First-principles data

formula	system	method	remark	result
α-cristobalite SiO2(101) surface with a single-silanol density of 4.9 nm⁻²	reaction O-H* + SiMe3Cl + pyridine → O-SiMe3* + pyridine·HCl (first ligand exchange), 1.63 nm² supercell	HSE06-D3(BJ)//r2SCAN+rVV10	not checked against measurements	co-adsorption energy of both molecules before reaction (negative if bound) -1.55 eV; reaction energy (from the separated reactants to the separated products) -0.79 eV; reaction energy (from the separated reactants to the separated products, at the best site found) -0.89 eV; reaction energy (from the separated reactants to the adsorbed products, before desorption) -1.73 eV; desorption energy of the gaseous product 0.94 eV
amorphous Si3N4 substrate covered with NH2 at 4.3 per nm² and NH at 4.3 per nm²	etch step (*N)SiF3 + HF(g) + H2O(g) → *NH + H2O(g) + SiF4(g) (HF breaking the last Si-N back bond, with H2O as the proton's relay; once the site has reacted with 2 HF; the site also has a dative bond to *NH2), pentacoordinate Si, starting bonds 1.61/1.61/1.63 Å to F and 1.72/2.15 Å to N, dissociation of the 1.72 Å bond, 1.16 nm² per cell	HSE06-D3(BJ)//r2SCAN+rVV10 with a ωB97M-V cluster correction	not checked against measurements; one patch of a glass that a learned potential made; one site of one small amorphous model; the surface is metastable, as it has a lower form	co-adsorption energy of both molecules before reaction (negative if bound) -1.04 eV
Si(111) whose top-layer Si atoms each carry one H	etch step (*Si)2Si(OH)2 + H2O(g) + H2O(g) → (*Si)Si(OH)3 + *SiH + H2O(g) (H2O breaking the Si-Si back bond, with a second H2O as the proton's relay; once the site has reacted with 1 H2O), 1.15 nm² supercell	HSE06-D3(BJ)//r2SCAN+rVV10 with a ωB97M-V cluster correction	not checked against measurements	co-adsorption energy of both molecules before reaction (negative if bound) -0.88 eV
Si0.5Ge0.5(100)-(2×1), with one H on each dimer atom	etch step (*Ge)2GeF2 + HF(g) + H2O(g) → (*Ge)GeF3 + *GeH + H2O(g) (HF breaking the Ge-Ge back bond, with H2O as the proton's relay; once the site has reacted with 1 HF), 1.22 nm² supercell	RPBE//r2SCAN+rVV10	not checked against measurements; one random arrangement of the alloy	co-adsorption energy of both molecules before reaction (negative if bound) -0.16 eV; reaction energy (from the separated reactants to the separated products) 0.33 eV; reaction energy (from the separated reactants to the adsorbed products, before desorption) 0.29 eV; desorption energy of the gaseous product 0.04 eV